1. ZrTaSi (space group P-62m), cell parameters taken from ZrMoSi: PBEsol calculated band gap 0.00 eV
2. Ba2LuFeO6 (space group Fm-3m): LC-ωPBE (remark: not the ground state) calculated band gap 7.30 eV
3. ordered MgAl1.5Ga0.5O4 (space group R-3m): PBEsol aggregate shear-wave velocity VS 4.818 km s⁻¹, elastic-constant Debye temperature TD 748.8 K
4. ordered AlP0.5As0.5 (space group P3m1): PET-OMAD-S (machine-learned potential) lowest Γ-point phonon frequency excluding acoustic modes (imaginary reported as negative) 78.04 1/cm, orientation-averaged phonon thermal conductivity at 300 K 42.69 W/m·K, phonon thermal conductivity perpendicular to the c-axis at 300 K 46.94 W/m·K, κph ∥ c at 300 K 34.20 W/m·K, orientation-averaged phonon thermal conductivity at 300 K for isotopically pure material 42.69 W/m·K
5. TiWCoCu (space group Pmmm), +2% [001] uniaxial strain: PBEsol mean atomic volume 13.0 Å^3/atom
6. CsRb2Au3Bi2 (space group R-3m): LDA electron effective mass 0.13 m_0
7. CdSiN2 (space group I-42d): HSE06 (remark: without LO-TO splitting) highest-frequency Γ mode without LO–TO splitting 929 1/cm
8. Zn2GeSiN4 (space group I-4): PBEsol+U electron effective mass 0.26 m_0
9. CsCl-type LaIn (space group Pm-3m): BEEF-vdW (remark: without LO-TO splitting) highest-frequency Γ mode without LO–TO splitting 94 1/cm
10. NaAgC2 (space group P-6m2): HSE06 mean atomic volume 22.6 Å^3/atom
11. Cs3BS2O (space group Pm): LDA (remark: doubtful: the cell and its end members may not have kept one structure) formation energy referenced to the P63/m phases of Cs3BO3 and Cs3BS3 10.33 meV/atom
12. B2Al4N5P (space group P3m1): revTPSS mean atomic volume 10.3 Å^3/atom